Computed values

Task: estimate the PET-OMat-S (machine-learned potential) result for MgCd2ZnS4 [P3m1].
Answer: elastic constant C44 17.50 GPa, Poisson's ratio (Hill average) 0.341, longitudinal speed of sound in a polycrystal 4.620 km/s, transverse speed of sound in a polycrystal 2.268 km/s and elastic Debye temperature 263.2 K

Q: What does PBE give for Mg2AsCl [R3m] (remark: doubtful)?
A: The elastic constant C44 is 9.11 GPa, the Poisson's ratio (Hill average) is 0.380, the longitudinal speed of sound in a polycrystal is 3.846 km/s, the transverse speed of sound in a polycrystal is 1.692 km/s and the elastic Debye temperature is 188.8 K.

Q: What does SevenNet-l3i5 (machine-learned potential) give for AlSc3O6 [R32]?
A: The elastic constant C44 is 83.87 GPa, the Poisson's ratio (Hill average) is 0.300, the longitudinal speed of sound in a polycrystal is 8.703 km/s, the transverse speed of sound in a polycrystal is 4.649 km/s and the elastic Debye temperature is 692.7 K.

Q: What does MACE-MPA-0 (machine-learned potential) give for Hg3S2Te [I4/mmm]?
A: The elastic constant C44 is 15.48 GPa, the Poisson's ratio (Hill average) is 0.356, the longitudinal speed of sound in a polycrystal is 2.966 km/s, the transverse speed of sound in a polycrystal is 1.404 km/s and the elastic Debye temperature is 161.7 K.